With r2SCAN, we obtain for YPtSn (P-62m, no. 189) an Y-projected mean phonon frequency of 138 1/cm, a Pt-projected mean phonon frequency of 92 1/cm and a Sn-projected mean phonon frequency of 134 1/cm.
With r²SCAN + SOC, we obtain for holes in SrCaGe (Pnma, no. 62) (remark: The undoped crystal's own electrons and holes change the coefficient by 10 μV/K or more up to 10¹⁸ per cm³ at 600 K and up to 10¹⁹ at 900 K, and the second set's often at heavier doping and lower temperature too. Those values, of which some even have their sign reversed, hang on the gap, and on giving electrons and holes the same relaxation time. r2SCAN usually makes a gap too narrow. HSE06 gives these bands a gap of 0.86 eV) a S (300 K, doping 1e+18 cm⁻³) of 566 μV K⁻¹, a S (300 K, doping 1e+19 cm⁻³) of 369 μV K⁻¹, a S (300 K, doping 1e+20 cm⁻³) of 184 μV K⁻¹ and a S (300 K, doping 1e+21 cm⁻³) of 49 μV K⁻¹.
With r²SCAN+U, we obtain for ScIn2VO6 (R3) (at 300 K) a κ_ph ∥ a of 6.2 W/m-K, a lattice thermal conductivity along [010] of 6.2 W/m-K and a lattice thermal conductivity along [001] of 6.4 W/m-K.
Calculations on CsGaUO2(PO4)2 (P-1, no. 2) with r2SCAN yield a frequency of the most intense IR-active phonon of 1077 1/cm, an intensity of the strongest infrared line of 2448 km/mol, a total infrared absorption intensity of 10482 km/mol and a maximum polar-mode LO frequency ω_LO of 1180 1/cm.
Calculations on holes in wurtzite InSb with HSE06 + SOC yield a maximum PF/τ at room temperature of 3.0 ×10¹⁰ W/(m K² s), a maximum PF/τ at 600 K of 9.4 ×10¹⁰ W/(m K² s) and a maximum PF/τ at 900 K of 18 ×10¹⁰ W/(m K² s).
Calculations on InSiS3 (C2/m, no. 12) with r²SCAN+rVV10 (remark: without LO-TO splitting) yield a highest optical phonon frequency at Γ of 581 1/cm.
Calculations on Ag3SbSe2S2 (C2) with r²SCAN and r²SCAN+rVV10 yield a maximum polar-mode LO frequency ω_LO of 354 1/cm.
With r2SCAN, we obtain for Ba3Ta2O7 (I4/mmm, no. 139) a V/N of 15.0 A^3/atom.
With HSE06 + SOC, we obtain for holes in Ba2LaTaO6 (R-3, no. 148) a S (900 K, doping 1e+18 cm⁻³) of 884 μV K⁻¹, a S (900 K, doping 1e+19 cm⁻³) of 686 μV K⁻¹, a S (900 K, doping 1e+20 cm⁻³) of 488 μV K⁻¹ and a S (900 K, doping 1e+21 cm⁻³) of 290 μV K⁻¹.
Calculations on holes in DyPt3B (P4mm, no. 99) with r²SCAN + SOC (remark: The undoped crystal's own electrons and holes change the coefficient by 10 μV/K or more up to 10²¹ per cm³ at 300 K, up to 10²¹ at 600 K and up to 10²¹ at 900 K, and the second set's often at heavier doping and lower temperature too. Those values, of which some even have their sign reversed, hang on the overlap, and on giving electrons and holes the same relaxation time. r2SCAN can close a real gap. In the DFT code and without spin-orbit coupling, HSE06 gives these bands no gap) yield a S (900 K, doping 1e+18 cm⁻³) of 0 μV K⁻¹, a S (900 K, doping 1e+19 cm⁻³) of 0 μV K⁻¹, a S (900 K, doping 1e+20 cm⁻³) of 1 μV K⁻¹ and a S (900 K, doping 1e+21 cm⁻³) of 6 μV K⁻¹.
With r²SCAN + SOC, we obtain for electrons in ZnCN2 (R-3m, no. 166) a S (300 K, doping 1e+18 cm⁻³) of -541 μV K⁻¹, a S (300 K, doping 1e+19 cm⁻³) of -344 μV K⁻¹, a S (300 K, doping 1e+20 cm⁻³) of -160 μV K⁻¹ and a S (300 K, doping 1e+21 cm⁻³) of -44 μV K⁻¹.
Calculations on Y3AlO6 (R-3, no. 148) with r2SCAN yield a calculated band gap E_g of 5.27 eV.